Calculated properties

LAK ΔSCF on r²SCAN geometries run on amorphous InGaZnO4, metal atom (of those within 4 Å) whose 1s level changes most at interstitial H (charge +1) (remark: not checked against measurements; a learned potential made the glass; without the cell's charged background, about 0.2 eV higher per unit of positive charge; some sites aren't minima in HSE06; some sites include a lasting rearrangement of the glass) finished: Zn 2p binding energy minus its mean value in the defect-free film (averaged over 25 Zn sites) = 0.12 eV, minimum Zn 2p core-level shift (CLS) across 25 Zn sites, referenced to the mean Zn binding energy in the defect-free film = -0.45 eV, Zn 2p core-level binding energy shift relative to the Zn average in the defect-free film (maximum over 25 sites where the atom is Zn) = 0.70 eV, Zn 2p core-level shift (CLS) averaged over the 16 sites with 4 O as bonded neighbours and referenced to the mean Zn binding energy in the defect-free film = 0.11 eV, Zn 2p core-level shift (CLS) averaged over the 8 sites with 5 O as bonded neighbours and referenced to the mean Zn binding energy in the defect-free film = 0.07 eV